Calculated properties

Compound  Case  Method  Remark  Preferred charge state for a Fermi level at the Si valence-band edge [e]  q(E_F = E_C), Si [e]
an O vacancy with added H near the interface of Si4O5N2 on Si(001)  1.5 Å into the amorphous Si4O5N2 from interface 1  DFT (r2SCAN)  one site in one model; shallow levels aren't counted; the passivant doesn't stay bonded at the defect  1  -1
an O vacancy near the interface of SiO2 on Si(001) (model 3)  5.6 Å into the amorphous SiO2 from interface 1  HISS  one site in one model; shallow levels aren't counted; includes a wider rearrangement of the stack  2  0.00